Calculated properties

With r2SCAN+rVV10, we obtain for atomic N on m-ZrO$_{2}$(001) with 7.5 bridging OH per nm² (hydroxylated surface) (0.93 adsorbates per nm²) (remark: a bond of the surface opens) a surface deformation energy of 3.56 eV, an interaction term of the adsorption energy, with adsorbate and surface in their deformed geometries of -5.20 eV, a ΔE$_{c}$,nl on adsorption (nonlocal dispersion term) of -0.10 eV, a ΔZPVE upon adsorption of 0.11 eV and a largest harmonic wavenumber of the adsorbed species of 1231 cm⁻¹.